First-principles data

Formula, Space group, System, Functional, Result
Sr2MgPoO6, C2/m, "neutral O vacancy (3-fold site), 30-atom cell", hybrid DFT (HSE06), calculated gap between filled and empty levels 1.815 eV
Cu2HfTe3, P-1, -, DFT-PBEsol, calculated gap between filled and empty levels 0.000 eV
monoclinic CaGaAlS4, "C2/c, #15", "Co_{Ga}, site fraction 1/6", SCAN0, calculated gap between filled and empty levels 1.608 eV; net spin moment of the cell 4 μB; largest spin moment on one atom 2.679 μB
CuBC4N4, P-43m, "Ga substituting for N, 1 in 16", DFT-PBEsol, calculated gap between filled and empty levels 1.302 eV